DFT results

formula, case, functional, remark, result
Si(100)-2×1 saturated with one OH and one H per dimer (OH groups aligned on one side of the row), "band of the antisymmetric Hf-Cl stretch of Cl bonded to Hf (one mode per cell) at the reacting site after the step O-H* + HfCl4 → O-HfCl3* + HCl, 1.2 nm² cell", r2SCAN+rVV10, the product may have lower forms, mean length of the stretching bonds 2.341 Å; Cartesian force constant between the bond's two atoms (along the bond) 13.2 eV/Å²
OH-terminated amorphous SiO2 (4.1 OH nm⁻²), "band of the Si-O stretch of OH bonded to Si (mixed with the motion of the slab's own bonds; the higher in wavenumber of 2 such; one mode per cell) at the reacting site before the step O-H* + SiPh(OMe)3 → O-SiPh(OMe)2* + MeOH, 1.5 nm² cell", r2SCAN+rVV10, "one small patch, and a learned potential made the glass", mean length of the stretching bonds 1.620 Å; Cartesian force constant between the bond's two atoms (along the bond) 28.6 eV/Å²; share of the named motion in the band 66 %